Relaxed structures from a DFT study of Ca on Ga's site at the threading mixed (a+c) dislocation in GaN (P63mc)

They can include metastable forms and reference structures, such as a clean host or a free molecule. Learned potentials proposed many of the starting structures, and made any amorphous part.

The defect in the dipole's cell (CaGa335N336, charge -1), relaxed in r2SCAN:
672
Lattice="19.2073 -19.3712 2.4399 18.9034 19.3712 -3.2153 0 0 10.3674" pbc="T T T"
N 21.718 9.217 -1.773
N 16.996 11.97 -1.842
N 23.35 11.996 -1.79
N 15.603 14.813 -1.772
N 20.192 11.979 -1.746
N 18.779 14.761 -1.64
N 21.946 14.762 -1.627
Ga 28.043 7.453 -1.521
Ga 13.708 10.117 -1.507
Ga 15.307 7.271 -1.362
Ga 26.455 10.165 -1.376
N 20.643 17.536 -1.421
N 17.474 17.566 -1.431
Ga 16.913 10.102 -1.253
Ga 15.385 12.923 -1.283
Ga 24.913 7.43 -1.21
Ga 23.306 10.16 -1.179
Ga 24.948 12.917 -1.183
Ga 26.613 4.727 -1.148
Ga 18.553 7.343 -1.132
Ga 21.757 7.391 -1.086
Ga 20.126 10.13 -1.139
Ga 18.599 12.893 -1.11
Ga 21.79 12.907 -1.081
Ga 17.206 15.688 -0.973
Ga 20.329 4.613 -0.914
Ga 23.496 4.661 -0.949
Ga 20.387 15.671 -0.924
Ga 28.573 2.109 -0.834
Ga 25.418 1.952 -0.716
Ga 19.091 18.45 -0.705
Ga 35.341 0.97 -0.633
Ga 32.215 1.266 -0.634
Ga 19.129 1.823 -0.626
Ga 22.282 1.872 -0.643
Ga 27.286 -0.727 -0.386
N 32.565 4.779 -0.39
Ga 24.189 -0.878 -0.344
N 7.081 4.641 -0.271
Ga 12.846 0.536 -0.123
Ga 34.168 3.783 -0.128
N 10.356 4.573 -0.099
Ca 29.642 -3.375 0.024
Ga 9.881 0.84 0.037
Ga 6.733 0.913 0.046
N 8.864 7.394 -0.048
Ga 3.571 0.92 0.057
N 10.531 10.197 0.123
N 29.549 4.798 0.246
N 12.123 7.314 0.242
N 31.721 -4.552 0.304
Ga 16.787 -3.8 0.316
Ga 5.445 3.697 0.27
Ga 8.655 3.665 0.341
N 13.727 4.398 0.424
N 27.981 7.473 0.419
Ga 7.212 6.472 0.464
N 13.737 10.154 0.462
Ga 11.927 3.573 0.57
N 15.335 7.269 0.61
N 26.41 10.186 0.568
N 12.204 -4.771 0.726
Ga 31.18 4.06 0.689
Ga 10.428 6.413 0.657
N 24.891 7.421 0.736
N 16.927 10.113 0.711
N 15.391 12.952 0.683
Ga 15.4 -6.588 0.832
Ga 31.362 -6.367 0.848
N 26.59 4.69 0.795
N 18.567 7.327 0.831
N 20.122 10.134 0.818
N 23.283 10.169 0.772
N 18.586 12.913 0.85
N 24.902 12.948 0.766
N 10.647 -7.435 0.88
N 17.122 4.499 0.932
Ga 29.606 6.6 0.868
N 21.758 7.377 0.868
Ga 12.084 9.2 0.895
N 21.76 12.929 0.873
N 33.505 -1.699 1.003
N 20.354 4.582 1.045
N 23.513 4.628 1.002
Ga 13.675 6.284 1.037
N 17.153 15.721 0.986
N 20.34 15.704 1.032
N 28.641 1.991 1.123
Ga 28.021 9.273 1.052
Ga 13.707 12.044 1.121
N 7.557 -7.384 1.234
Ga 13.846 -4.062 1.186
N 25.477 1.879 1.244
Ga 15.287 9.162 1.214
N 19.047 18.491 1.25
Ga 12.28 -6.584 1.332
N 9.23 -4.665 1.267
Ga 33.207 -3.614 1.284
N 35.355 1.019 1.327
N 32.225 1.308 1.307
N 19.155 1.78 1.333
N 22.316 1.838 1.314
Ga 26.503 6.531 1.299
Ga 24.883 9.25 1.337
N 30.298 -0.619 1.371
N 16 1.637 1.353
Ga 28.191 3.824 1.382
Ga 16.956 6.392 1.414
Ga 18.518 9.194 1.416
Ga 16.946 11.975 1.375
Ga 23.348 11.992 1.444
Ga 15.456 14.792 1.433
Ga 10.697 -9.239 1.493
N 6.171 -4.606 1.499
Ga 23.371 6.482 1.512
Ga 21.722 9.225 1.458
Ga 20.168 11.975 1.481
N 11.2 -1.986 1.565
N 24.226 -0.92 1.612
N 27.378 -0.872 1.583
Ga 15.588 3.512 1.584
Ga 20.191 6.449 1.55
Ga 18.718 14.743 1.582
Ga 21.914 14.747 1.603
N 8.061 -1.849 1.687
N 14.757 -1.368 1.705
N 17.892 -1.057 1.721
N 21.067 -0.963 1.654
Ga 35.144 -0.871 1.745
Ga 18.803 3.65 1.743
Ga 25.13 3.736 1.664
Ga 9.17 -6.504 1.778
N 4.903 -1.83 1.766
N 12.827 0.567 1.807
Ga 21.99 3.699 1.76
N 34.141 3.857 1.805
Ga 17.429 17.531 1.791
Ga 20.606 17.513 1.805
Ga 10.834 -3.824 1.851
N 23.026 -3.709 1.938
Ga 32.112 -0.629 1.852
N 19.866 -3.75 2.016
N 26.258 -3.679 1.972
N 3.597 0.944 2.012
N 6.758 0.94 2.001
N 9.895 0.882 1.989
Ga 23.957 0.951 2.027
Ga 27.143 1.019 1.955
Ga 30.338 1.415 1.983
N 23.071 -14.725 2.129
Ga 7.774 -3.708 2.137
Ga 17.66 0.83 2.102
Ga 20.796 0.911 2.071
Ga 33.836 2 2.115
N 19.901 -14.722 2.192
N 21.622 -6.488 2.186
N 24.819 -6.461 2.165
N 5.471 3.721 2.228
N 21.631 -11.981 2.273
N 24.829 -11.97 2.26
N 23.271 -9.225 2.264
N 26.49 -9.204 2.331
N 28.068 -6.42 2.324
N 16.767 -3.884 2.253
Ga 4.644 -3.69 2.261
Ga 25.877 -1.8 2.343
Ga 14.649 0.576 2.251
N 8.685 3.699 2.304
N 16.785 -14.656 2.379
N 18.476 -11.969 2.43
N 20.094 -9.247 2.359
N 18.473 -6.54 2.37
N 29.659 -3.645 2.367
Ga 19.548 -1.884 2.435
Ga 22.709 -1.838 2.371
Ga 29.068 -1.732 2.373
Ga 12.876 -1.402 2.408
Ga 9.706 -1.003 2.389
N 7.235 6.49 2.425
Ga 19.611 -18.452 2.528
Ga 16.387 -2.037 2.532
Ga 3.353 -0.922 2.496
Ga 6.524 -0.929 2.457
N 11.957 3.595 2.527
N 31.07 3.773 2.508
N 16.939 -9.257 2.617
N 10.464 6.43 2.623
Ga 21.477 -15.684 2.728
N 15.336 -11.937 2.747
Ga 21.492 -4.621 2.684
Ga 24.682 -4.58 2.654
Ga 11.561 1.699 2.721
Ga 2.044 1.846 2.738
Ga 8.384 1.819 2.733
Ga 5.213 1.852 2.718
Ga 18.337 -15.679 2.836
Ga 23.244 -7.365 2.842
N 15.341 -6.561 2.77
N 31.364 -6.334 2.797
Ga 27.989 -4.516 2.801
N 29.546 6.547 2.805
Ga 20.064 -12.92 2.942
Ga 23.224 -12.906 2.858
Ga 21.7 -10.152 2.939
Ga 24.877 -10.123 2.919
Ga 20.092 -7.409 2.949
Ga 26.449 -7.322 2.901
Ga 18.387 -4.684 2.855
Ga 32.672 4.688 2.852
N 12.119 9.195 2.869
N 13.789 -9.24 3.007
N 13.727 -3.781 3.004
Ga 7.1 4.618 2.951
N 13.735 6.294 3.015
N 27.973 9.248 2.993
Ga 18.555 -10.164 3.117
Ga 28.088 -10.11 3.052
Ga 10.359 4.533 3.113
N 13.734 12.057 3.093
Ga 16.94 -12.887 3.174
N 12.204 -11.895 3.189
Ga 16.97 -7.442 3.233
Ga 29.685 -7.278 3.172
N 33.131 -3.55 3.238
N 26.447 6.496 3.242
Ga 8.852 7.388 3.169
N 15.319 9.162 3.184
N 12.217 -6.528 3.272
Ga 15.318 -4.723 3.328
N 28.091 3.751 3.317
N 24.855 9.237 3.283
Ga 10.495 10.209 3.341
N 16.97 11.989 3.343
Ga 15.415 -10.146 3.444
N 10.639 -9.206 3.434
Ga 31.294 -4.387 3.373
N 16.981 6.375 3.379
N 18.533 9.192 3.377
N 21.716 9.217 3.411
N 20.182 11.984 3.438
N 23.346 11.997 3.394
N 15.484 14.838 3.404
N 15.534 3.519 3.526
Ga 29.697 4.746 3.483
N 20.18 6.427 3.507
N 23.335 6.456 3.462
Ga 12.08 7.299 3.451
N 18.742 14.766 3.542
Ga 13.829 -12.808 3.585
N 25.057 3.696 3.608
N 21.933 14.763 3.557
Ga 13.842 -7.447 3.668
N 9.109 -6.463 3.721
N 35.105 -0.823 3.699
N 18.761 3.621 3.701
N 21.937 3.661 3.713
Ga 13.761 4.417 3.657
Ga 28.043 7.45 3.662
Ga 13.687 10.157 3.656
N 17.45 17.571 3.75
N 10.737 -3.741 3.786
N 32.071 -0.58 3.792
Ga 15.3 7.284 3.818
Ga 26.455 10.164 3.807
N 20.633 17.536 3.762
Ga 12.268 -10.11 3.862
N 27.055 1.003 3.906
N 30.276 1.357 3.915
Ga 16.903 10.114 3.927
Ga 15.352 12.946 3.9
Ga 12.353 -4.729 3.972
N 20.735 0.863 4.023
N 23.883 0.904 3.981
Ga 26.614 4.721 4.034
Ga 24.913 7.427 3.973
Ga 20.122 10.133 4.044
Ga 23.305 10.16 4.005
Ga 24.946 12.916 4.001
Ga 10.712 -7.418 4.125
N 7.706 -3.659 4.083
N 17.609 0.789 4.052
N 33.838 2.086 4.062
Ga 17.081 4.552 4.144
Ga 18.55 7.348 4.05
Ga 21.757 7.39 4.097
Ga 18.586 12.898 4.073
Ga 21.784 12.908 4.103
N 4.589 -3.651 4.212
Ga 33.451 -1.747 4.212
N 14.61 0.548 4.184
Ga 23.501 4.654 4.233
Ga 17.158 15.696 4.191
N 22.639 -1.89 4.323
N 25.79 -1.846 4.293
N 28.921 -1.718 4.299
N 12.821 -1.328 4.343
N 9.647 -0.952 4.349
Ga 20.329 4.613 4.269
Ga 20.37 15.672 4.256
N 19.488 -1.939 4.388
N 6.466 -0.883 4.412
Ga 28.577 2.092 4.357
N 19.633 -18.421 4.485
Ga 7.582 -7.387 4.475
Ga 9.258 -4.692 4.511
N 16.38 -2.116 4.482
N 3.302 -0.882 4.45
Ga 35.329 0.966 4.549
Ga 32.193 1.252 4.541
Ga 22.286 1.869 4.54
Ga 25.433 1.928 4.461
Ga 19.08 18.449 4.477
N 21.426 -4.666 4.634
N 24.614 -4.623 4.61
Ga 15.979 1.713 4.575
Ga 19.13 1.823 4.557
N 21.495 -15.661 4.681
Ga 6.16 -4.623 4.735
Ga 30.288 -0.497 4.66
N 11.497 1.781 4.678
N 1.998 1.887 4.691
N 5.17 1.891 4.673
N 8.345 1.866 4.689
N 18.343 -15.647 4.785
N 23.234 -12.892 4.813
N 23.216 -7.388 4.798
N 18.304 -4.743 4.799
N 27.872 -4.564 4.76
Ga 11.148 -2.074 4.799
Ga 24.195 -0.885 4.841
Ga 27.299 -0.774 4.793
N 32.57 4.79 4.79
N 20.057 -12.904 4.891
N 21.684 -10.152 4.891
N 24.881 -10.124 4.877
N 20.043 -7.432 4.896
N 26.444 -7.347 4.867
Ga 8.028 -1.883 4.914
Ga 14.73 -1.285 4.942
Ga 17.873 -0.996 4.943
Ga 21.042 -0.925 4.881
N 7.081 4.643 4.913
N 28.115 -10.109 5.02
Ga 4.87 -1.853 4.994
N 16.911 -12.866 5.115
N 18.519 -10.164 5.062
Ga 12.846 0.536 5.061
Ga 34.163 3.778 5.054
N 10.355 4.574 5.084
N 8.866 7.4 5.137
Ga 18.088 -17.512 5.242
N 16.901 -7.472 5.176
N 29.725 -7.284 5.151
Ga 19.853 -3.71 5.248
Ga 22.996 -3.677 5.16
Ga 26.184 -3.627 5.185
Ga 9.88 0.84 5.221
Ga 3.568 0.92 5.241
Ga 6.732 0.913 5.23
N 15.198 -4.815 5.265
N 10.539 10.216 5.314
Ga 19.951 -14.759 5.426
Ga 23.105 -14.751 5.358
N 15.361 -10.159 5.384
Ga 21.623 -6.461 5.418
Ga 24.801 -6.425 5.397
N 31.322 -4.376 5.37
Ga 29.421 -3.531 5.423
N 29.547 4.813 5.42
N 12.122 7.315 5.425
N 13.769 -12.837 5.524
Ga 21.661 -11.991 5.506
Ga 24.839 -11.974 5.486
Ga 23.277 -9.212 5.493
Ga 16.789 -3.8 5.499
Ga 5.445 3.698 5.454
Ga 8.654 3.665 5.525
Ga 16.854 -14.715 5.619
Ga 20.122 -9.239 5.596
Ga 26.476 -9.185 5.552
N 13.768 -7.48 5.608
Ga 18.496 -6.511 5.611
Ga 28.02 -6.372 5.555
N 13.725 4.398 5.606
Ga 7.213 6.475 5.648
N 27.98 7.479 5.602
N 13.748 10.133 5.63
Ga 18.527 -11.99 5.669
N 12.206 -10.134 5.802
Ga 11.926 3.573 5.753
Ga 10.427 6.414 5.84
N 15.336 7.263 5.79
N 26.409 10.188 5.751
Ga 16.988 -9.268 5.858
Ga 31.293 -6.263 5.942
N 12.204 -4.772 5.909
Ga 31.183 4.092 5.868
N 24.888 7.427 5.918
N 16.929 10.11 5.894
N 24.903 12.949 5.949
N 15.408 12.955 5.876
Ga 15.404 -11.973 5.987
Ga 15.4 -6.589 6.015
N 26.581 4.708 5.975
N 18.566 7.326 6.013
N 20.122 10.134 6
N 23.282 10.171 5.954
N 18.595 12.914 6.033
N 10.646 -7.435 6.064
N 17.121 4.497 6.114
Ga 29.607 6.611 6.051
N 21.755 7.38 6.05
Ga 12.085 9.198 6.079
N 21.764 12.93 6.056
N 33.458 -1.664 6.182
N 20.35 4.583 6.228
N 23.504 4.638 6.182
Ga 13.675 6.282 6.221
Ga 28.022 9.278 6.236
N 17.207 15.733 6.153
N 20.357 15.707 6.211
Ga 13.847 -9.271 6.25
N 28.628 2.036 6.307
Ga 13.762 11.969 6.313
Ga 12.275 -11.934 6.432
N 7.556 -7.385 6.417
Ga 13.847 -4.062 6.369
Ga 33.072 -3.554 6.415
N 25.451 1.911 6.415
Ga 15.298 9.145 6.397
N 19.056 18.495 6.432
Ga 12.28 -6.585 6.516
N 9.229 -4.666 6.451
N 35.354 1.021 6.51
N 32.235 1.357 6.481
N 15.998 1.637 6.536
N 19.151 1.781 6.515
N 22.306 1.844 6.496
Ga 26.5 6.544 6.483
Ga 24.883 9.254 6.52
N 30.272 -0.464 6.569
Ga 28.186 3.858 6.56
Ga 16.957 6.389 6.597
Ga 18.522 9.192 6.6
Ga 21.722 9.226 6.641
Ga 16.966 11.966 6.561
Ga 23.35 11.993 6.628
Ga 15.577 14.795 6.632
Ga 10.696 -9.24 6.676
N 6.166 -4.606 6.683
N 11.199 -1.987 6.749
N 27.264 -0.767 6.713
Ga 20.19 6.449 6.734
Ga 23.367 6.489 6.695
Ga 20.175 11.973 6.665
N 21.054 -0.96 6.836
N 24.195 -0.905 6.793
Ga 15.588 3.511 6.768
Ga 25.118 3.757 6.844
Ga 18.751 14.743 6.767
Ga 21.925 14.747 6.787
N 4.899 -1.831 6.949
N 8.059 -1.85 6.871
N 14.755 -1.368 6.888
N 17.887 -1.056 6.904
Ga 35.122 -0.867 6.926
Ga 18.801 3.65 6.927
Ga 21.986 3.704 6.943
Ga 9.169 -6.505 6.962
Ga 10.833 -3.825 7.034
Ga 32.081 -0.58 7.045
N 12.826 0.566 6.991
N 34.144 3.869 6.989
Ga 17.445 17.538 6.978
Ga 20.613 17.514 6.989
N 22.996 -3.706 7.115
N 26.157 -3.646 7.133
Ga 27.106 1.086 7.135
N 18.043 -17.461 7.196
N 19.856 -3.749 7.199
N 3.595 0.943 7.196
N 6.757 0.94 7.184
N 9.894 0.881 7.172
Ga 23.945 0.964 7.208
Ga 30.35 1.499 7.174
N 23.07 -14.725 7.313
Ga 7.771 -3.709 7.32
N 29.293 -3.418 7.299
Ga 17.658 0.83 7.286
Ga 20.79 0.913 7.253
Ga 33.845 2.013 7.295
N 19.9 -14.723 7.376
N 24.83 -11.968 7.444
N 23.271 -9.225 7.447
N 21.62 -6.488 7.37
N 24.817 -6.455 7.355
N 16.763 -3.883 7.436
Ga 4.638 -3.691 7.444
Ga 28.932 -1.547 7.424
Ga 14.648 0.576 7.434
N 5.47 3.72 7.412
N 21.631 -11.981 7.456
N 20.094 -9.249 7.543
N 26.492 -9.196 7.513
N 28.073 -6.399 7.509
Ga 25.842 -1.767 7.53
N 8.685 3.698 7.487
N 16.782 -14.659 7.562
N 18.476 -11.97 7.614
N 18.472 -6.54 7.554
Ga 19.54 -1.883 7.618
Ga 22.691 -1.834 7.553
Ga 12.875 -1.403 7.591
Ga 9.705 -1.004 7.573
Ga 6.522 -0.93 7.64
N 7.236 6.489 7.608
Ga 19.605 -18.454 7.711
Ga 16.383 -2.037 7.715
Ga 3.348 -0.923 7.679
N 11.957 3.594 7.71
N 31.063 3.791 7.679
N 16.939 -9.257 7.8
Ga 24.634 -4.571 7.844
N 10.464 6.427 7.806
Ga 21.475 -15.685 7.911
N 15.338 -11.934 7.93
N 31.423 -6.342 7.946
Ga 21.475 -4.621 7.868
Ga 11.56 1.698 7.904
Ga 2.043 1.845 7.921
Ga 8.383 1.818 7.916
Ga 5.212 1.851 7.901
Ga 18.334 -15.681 8.019
Ga 23.225 -12.906 8.041
Ga 23.242 -7.367 8.027
N 15.341 -6.561 7.954
Ga 18.381 -4.685 8.039
Ga 27.851 -4.462 7.952
Ga 32.673 4.687 8.039
N 29.546 6.553 7.989
Ga 20.064 -12.92 8.125
Ga 21.7 -10.152 8.123
Ga 24.88 -10.12 8.102
Ga 20.09 -7.411 8.133
Ga 26.456 -7.313 8.095
Ga 7.1 4.617 8.134
N 12.124 9.189 8.052
Ga 28.091 -10.1 8.237
N 13.79 -9.239 8.19
N 13.726 -3.78 8.187
N 13.736 6.29 8.199
N 27.973 9.25 8.177
Ga 18.555 -10.165 8.301
Ga 10.358 4.531 8.296
N 13.786 11.983 8.281
Ga 16.939 -12.889 8.356
N 12.207 -11.89 8.373
Ga 16.97 -7.441 8.417
Ga 29.693 -7.249 8.362
N 33.265 -3.521 8.393
N 26.445 6.502 8.426
Ga 8.854 7.387 8.352
N 15.335 9.138 8.368
N 12.217 -6.527 8.455
Ga 15.316 -4.723 8.512
N 28.091 3.772 8.497
N 24.856 9.239 8.466
Ga 10.496 10.212 8.517
Ga 15.417 -10.144 8.627
N 10.64 -9.204 8.617
N 16.986 6.367 8.563
N 23.334 6.461 8.645
Ga 12.079 7.295 8.634
N 18.541 9.184 8.561
N 15.535 3.517 8.71
Ga 29.698 4.754 8.673
N 20.182 6.426 8.69
Ga 13.833 -12.801 8.769
Ga 31.844 -4.689 8.82
N 25.05 3.714 8.79
Ga 13.761 4.414 8.842
Ga 13.843 -7.446 8.852
N 9.11 -6.462 8.905
N 35.119 -0.817 8.882
N 18.762 3.619 8.885
N 21.935 3.664 8.897
Ga 12.269 -10.106 9.046
N 10.738 -3.74 8.969
N 32.076 -0.569 8.983
N 27.027 1.063 9.092
N 30.32 1.453 9.127
Ga 12.353 -4.728 9.155
N 17.608 0.789 9.235
N 20.733 0.865 9.207
N 23.877 0.915 9.164
N 33.853 2.092 9.248
Ga 10.713 -7.416 9.309
N 7.708 -3.659 9.266
N 28.852 -1.446 9.296
Ga 17.083 4.547 9.329
N 4.595 -3.65 9.394
Ga 33.472 -1.72 9.417
N 14.61 0.547 9.367
N 22.633 -1.885 9.508
N 25.785 -1.822 9.487
N 12.821 -1.328 9.527
N 9.648 -0.952 9.532
N 19.485 -1.938 9.573
N 3.307 -0.881 9.633
N 6.468 -0.883 9.596
N 19.631 -18.423 9.667
Ga 7.583 -7.385 9.659
Ga 9.26 -4.692 9.695
N 16.379 -2.116 9.666
N 21.417 -4.664 9.82
N 24.585 -4.613 9.802
Ga 30.263 -0.414 9.805
Ga 15.979 1.712 9.76
N 21.495 -15.663 9.864
Ga 6.164 -4.622 9.918
N 27.76 -4.595 9.881
N 11.498 1.781 9.862
N 2.002 1.888 9.874
N 5.171 1.891 9.856
N 8.346 1.866 9.873
N 18.343 -15.646 9.968
N 23.233 -12.894 9.996
N 23.214 -7.389 9.981
N 18.301 -4.743 9.984
Ga 11.148 -2.074 9.983
N 20.057 -12.904 10.075
N 21.683 -10.153 10.075
N 24.879 -10.128 10.06
N 20.042 -7.432 10.08
N 26.439 -7.364 10.054
Ga 8.029 -1.883 10.098
Ga 14.729 -1.285 10.126
Ga 17.872 -0.995 10.127
Ga 21.039 -0.922 10.065
N 18.519 -10.163 10.245
N 28.117 -10.109 10.203
Ga 4.874 -1.853 10.178
N 16.913 -12.862 10.298
N 29.744 -7.264 10.334
Ga 22.983 -3.672 10.349
Ga 18.088 -17.512 10.424
N 16.9 -7.472 10.359
N 15.197 -4.814 10.449
Ga 19.848 -3.709 10.433
Ga 26.183 -3.636 10.365
Ga 23.105 -14.752 10.541
Ga 19.951 -14.759 10.61
N 15.361 -10.159 10.568
Ga 21.623 -6.46 10.601
Ga 24.802 -6.422 10.571
N 13.769 -12.837 10.709
Ga 21.662 -11.991 10.689
Ga 24.838 -11.977 10.669
Ga 23.278 -9.212 10.676
Ga 26.474 -9.19 10.736
Ga 28.006 -6.337 10.715
Ga 16.857 -14.71 10.803
Ga 20.122 -9.239 10.779
N 13.768 -7.479 10.792
Ga 18.496 -6.511 10.795
Ga 18.528 -11.988 10.853
N 12.207 -10.132 10.985
Ga 16.988 -9.268 11.042
Ga 15.404 -11.972 11.172
Ga 13.848 -9.27 11.434
Ga 12.275 -11.931 11.616
N 18.051 -17.459 12.379
